First-principles data

crystal, case, method, remark, result
Mn_Ru substitutional defect at the Σ9 (221)[1-10] symmetric tilt GB in RuAl (CsCl type), one solute per 0.80 nm² of boundary area, r²SCAN, not checked against measurements, impurity segregation energy at the most favourable site with respect to a substitutional lattice site in bulk RuAl (negative = exothermic) -0.35 eV
Ni at a Ru site of the metastable coincidence interface joining the (110) face of RuAl to the O-terminated (0001) face of α-quartz SiO2, "substituting at the most open Ru lattice site, areal density one solute per 1.26 nm², 10:6 cell matching, rotation angle 0°, SiO2 in-plane strains of 1.1% and -1%", r²SCAN, "not checked against measurements; an idealized interface, with no sites tried inside the SiO2; the partner has distorted; the clean interface may be only metastable; the host has moments that may be an artifact; the interface was relaxed in a higher electronic state", energy change on moving the solute from a substitutional site in bulk RuAl to the segregation site -0.45 eV